According to r²SCAN, TaNb₆W (Amm2) has an average Ta Bader charge of -0.09 e, an average Nb Bader charge of 0.18 e and an average W Bader charge of -1.01 e.

At the r²SCAN level, Sc₅NbRu₆ (Immm) shows a reflectance at a wavelength of 450 nm of 47 %, a reflectance at a wavelength of 550 nm of 48 %, a reflectance at a wavelength of 633 nm of 48 % and a reflectance at a wavelength of 650 nm of 47 %.

According to r²SCAN, La₂Pt₃Sn (P6₃/mmc) has an average La Bader charge of 1.69 e, an average Pt Bader charge of -1.08 e and an average Sn Bader charge of -0.13 e.

According to r2SCAN+rVV10, C₁₈H₁₂CrN₃O₂ (P1̄) has a m*_DOS (electrons) of 5.6 m₀, an effective DOS N_c (T = 300 K) of 3.3e+20 per cm³, an energy of the next same-spin conduction band above the lowest conduction band of 0.02 eV, a separation between the spin-up and spin-down conduction band minima of 0.04 eV, a hole effective mass of 2.9 m₀ and a hole density-of-states effective mass of 3.7 m₀.

At the r²SCAN level, SrIn₂GeSi (P3m1) shows an electric field gradient V_zz at Sr of 0.81 ×10²¹ V/m², an asymmetry parameter of the electric field gradient at Sr of 0.00, an absolute value of eQV_zz/h at the strontium nucleus of 6.00 MHz, a highest nuclear quadrupole resonance frequency of strontium of 0.999 MHz, an electric field gradient V_zz at Ge of -0.53 ×10²¹ V/m² and an asymmetry parameter of the electric field gradient at Ge of 0.00.

According to r2SCAN+U, LaCo₂PaO₆ (R3̄) has a m*_DOS (electrons) of 6.4 m₀, an effective DOS N_c (T = 300 K) of 4.1e+20 per cm³, an energy of the next same-spin conduction band above the lowest conduction band of 0.11 eV, a hole effective mass of 7.1 m₀, a hole density-of-states effective mass of 12 m₀ and a N_v at 300 K of 9.9e+20 per cm³.

At the r²SCAN level, KYbP₂O₇·2H₂O (P2₁/c) shows an effective mass of electrons of 49.00 m₀.

At the r²SCAN level, Ti₃Co₄Ge₂Si₂ (Immm) shows a 3d orbital population per Ti atom (occupied states) of 2.9, an E_F-referenced center of mass of the occupied Ti 3d partial DOS of -2.12 eV, a 3d orbital population per Co atom (occupied states) of 8.0, an E_F-referenced center of mass of the occupied Co 3d partial DOS of -2.13 eV, a 4s orbital population per Ge atom (occupied states) of 1.4 and an E_F-referenced center of mass of the occupied Ge 4s partial DOS of -9.42 eV.

At the r²SCAN level, La2ScMg5 (I4/mmm) shows an absolute value of eQV_zz/h at the scandium nucleus of 1.65 MHz and a highest nuclear quadrupole resonance frequency of scandium of 0.354 MHz.

At the r2SCAN shifted to the HSE06 gap level, NaSrPaO₄ (Imma) shows an index of refraction along a at a wavelength of 589 nm of 1.80, a b-axis refractive index at 589 nm of 1.69 and a n_c(589 nm) of 1.81.

According to r²SCAN, Ta₅W₄Au (P4/mmm) has a mean Bader atomic volume of tantalum of 14.7 Å3, a mean Bader atomic volume of tungsten of 18.9 Å3 and a mean Bader atomic volume of gold of 21.2 Å3.

According to r²SCAN, V₅Ru (Cmmm) has a net spin moment of 0.05 μB/atom.

At the r²SCAN level, LaAu5Ga2 (Immm) shows a ρ of 13.1 g cm⁻³.

At the HSE level, SrYAl₃O₇ (Cmm2) shows a calculated bandgap energy of 5.96 eV.

At the r2SCAN+U level, K₄PbNp₃O₁₂ (Im3̄m) shows an average K Bader charge of 0.87 e, an average Pb Bader charge of 1.51 e, an average Np Bader charge of 2.82 e and an average O Bader charge of -1.12 e.

At the r²SCAN level, Cs₂RbPu₃F₁₂ (R3̄m) shows an electron effective mass in the ab plane of 36 m₀.